DFT results

r²SCAN+rVV10//rev-vdW-DF2 gives CHCCCHCC on Ru(10-11) (remark: the same calculation in rev-vdW-DF2 missed its lab check) a formation energy with CH4(g) and H2(g) as reference states of 6.52 eV. rev-vdW-DF2 predicts that Mo(cyclo[CCHCHCHCH])Cp adsorbed on Mo(321) (remark: this method missed its lab check) has a formation energy, ΔE_form, using solid Mo, CH4 gas and H2 gas as references of 7.54 eV. DD-PBE0 gives Cl interstitial in amorphous InGaZnO4 (at a site where it relaxes in charge state -1 to a chloride ion with Cl–In bond lengths of 2.57, 2.81 and 2.93 Å, Fermi level at the CBM, relative to ½Cl2) (remark: a learned potential made the glass; not checked against measurements; one site in one model; includes a lasting rearrangement of the glass) an energy required to form the defect in charge state -1 of -1.57 eV.